DFT results

formula, case, method, remark, quadrupole coupling C_Q of ¹⁷O [MHz]
amorphous InGaZnO4 of low density (5.53 g/cm³), "O atom (bonded to 2 In and 2 Zn at 2.03 to 2.19 Å), defect-free, quenched sample 7", r2SCAN with semicore states, such values missed their lab check; a learned potential made the glass, -3.66
"amorphous mixed oxide of indium, gallium and zinc in the atomic proportions 1:2:1", "O atom (bonded to 1 In, 1 Ga and 1 Zn; 3.00 Å from the defect) at an O vacancy (charge 0; the missing O was bonded to 1 Ga and 3 Zn; nearest metals Zn at 1.5 Å, Zn at 1.6 Å, Zn at 1.6 Å, Ga at 2.7 Å and In at 3.5 Å)", HSE06 on r2SCAN geometries, such values missed their lab check; a learned potential made the glass, 5.56
amorphous In-Ga-Zn oxide (In:Ga:Zn = 3:1:2), "O atom (bonded to 2 In, 1 Ga and 1 Zn; to 1 In, 1 Ga and 1 Zn without the defect; 2.64 Å from the defect) at interstitial H (charge -1; as H on metal; nearest metals Zn at 1.7 Å, In at 1.9 Å, Ga at 2.4 Å, Zn at 3.2 Å and In at 3.3 Å)", HSE06 on r2SCAN geometries, such values missed their lab check; a learned potential made the glass; usually not the lowest form at this charge, 2.49
amorphous In-Ga-Zn oxide (In:Ga:Zn = 1:3:6), "O atom (bonded to 4 Zn at 1.97 to 2.04 Å), defect-free, quenched sample 1", HSE06 on r2SCAN geometries, such values missed their lab check; a learned potential made the glass, 3.86
amorphous In-Ga oxide (In:Ga = 3:1), "O atom (bonded to 2 In and 1 Ga; to 3 In and 1 Ga without the defect; 3.48 Å from the defect) at an O vacancy (charge +2; the missing O was bonded to 2 In and 1 Ga; nearest metals In at 2.5 Å, In at 2.6 Å, Ga at 2.9 Å, Ga at 3.1 Å and In at 3.5 Å)", HSE06 on r2SCAN geometries, such values missed their lab check; a learned potential made the glass, 4.79